DFT results

Mg3GeSe4 (space group Cmmm) by r2SCAN -> formation energy from the elements -1.10 eV atom⁻¹
CsAlSi$_7$Te$_{12}$ (space group No. 1) by PBEsol -> formation energy from the elements -0.14 eV atom⁻¹
Rh$_3$Sn$_2$Sb (space group No. 189) by r2SCAN -> formation energy from the elements -0.44 eV atom⁻¹
Sc$_2$TlC (space group No. 166) by r2SCAN -> formation energy from the elements -0.64 eV atom⁻¹
BeP$_2$ (space group No. 15) by r2SCAN -> formation energy from the elements -0.40 eV atom⁻¹
Sr$_4$Re$_6$O$_{19}$ (space group No. 197) by r2SCAN -> formation energy from the elements -2.22 eV atom⁻¹
Cu$_4$ZnFeGe$_2$S$_8$ (space group No. 38) by r2SCAN -> formation energy from the elements -0.52 eV atom⁻¹
Re$_3$CoOs (space group No. 40) by r2SCAN -> formation energy from the elements -0.01 eV atom⁻¹
CaCo$_4$Sn$_2$Sb$_{10}$ (space group No. 1) by r2SCAN+rVV10 -> formation energy from the elements -0.24 eV atom⁻¹
Tl$_2$VO$_3$ (space group No. 62) by r2SCAN+U -> formation energy from the elements -1.68 eV atom⁻¹
Sc2SbI2 (space group P-3m1) by r2SCAN -> formation energy from the elements -1.28 eV atom⁻¹
C15 LaOs2 (space group Fd-3m) by r2SCAN -> formation energy from the elements -0.03 eV atom⁻¹
Rb$_2$ZrAs$_2$ (space group No. 72) by r2SCAN -> formation energy from the elements -0.87 eV atom⁻¹
Be$_2$SiC$_2$ (space group No. 73) by r2SCAN+rVV10 -> formation energy from the elements -0.11 eV atom⁻¹
Tl$_2$Sn$_2$S$_3$ (space group No. 15) by r2SCAN+rVV10 -> formation energy from the elements -0.49 eV atom⁻¹
Lu4SiSe3 (space group I4/mmm) by r2SCAN -> formation energy from the elements -1.65 eV atom⁻¹
Nb6PbTe (space group P4/nmm) by r2SCAN+rVV10 -> formation energy from the elements -0.09 eV atom⁻¹
LiCm$_7$O$_{12}$ (space group No. 148) by r2SCAN -> formation energy from the elements -3.25 eV atom⁻¹
Fe$_8$OsAl$_6$Si$_9$ (space group No. 2) by r2SCAN -> formation energy from the elements -0.29 eV atom⁻¹
Bi4Ta6Nb12O13 (space group P4/mmm) by r2SCAN -> formation energy from the elements -1.59 eV atom⁻¹
KCa$_2$CuV$_2$O$_8$ (space group No. 2) by HSE06 -> formation energy from the elements -2.47 eV atom⁻¹
Al$_2$Si$_2$O$_7$ (space group No. 14) by r2SCAN -> formation energy from the elements -3.12 eV atom⁻¹ [experiment: Al2Si2O7 (metakaolinite): formation enthalpy = -792.7 kcal/mol (298 K)]
AgZn$_3$ (space group No. 166) by r2SCAN -> formation energy from the elements 0.01 eV atom⁻¹ [experiment: AgZn3 (P63/mmc): formation enthalpy = -0.0564 eV/atom (298 K)]
LuGaO$_3$ (space group No. 194) by r2SCAN -> formation energy from the elements -2.97 eV atom⁻¹
SrMg$_2$Ga$_2$N$_4$ (space group No. 83) by r2SCAN -> formation energy from the elements -0.83 eV atom⁻¹
K$_2$Sn$_2$O$_3$ (space group No. 199) by r2SCAN -> formation energy from the elements -1.59 eV atom⁻¹
TlBiNiMnO$_6$ (space group No. 7) by r2SCAN -> formation energy from the elements -1.36 eV atom⁻¹
Ba$_2$MoO$_5$ (space group No. 19) by r2SCAN+U -> formation energy from the elements -2.77 eV atom⁻¹
Zr$_4$Mo$_3$Tc$_5$ (space group No. 187) by r2SCAN -> formation energy from the elements -0.26 eV atom⁻¹
CoPtO$_3$ (space group No. 148) by r2SCAN+U -> formation energy from the elements -0.95 eV atom⁻¹
Sb2OS2 (space group Pnma) by r2SCAN+rVV10 -> formation energy from the elements -0.68 eV atom⁻¹
MgAl2Se4 (space group R-3m) by r2SCAN+rVV10 -> formation energy from the elements -1.13 eV atom⁻¹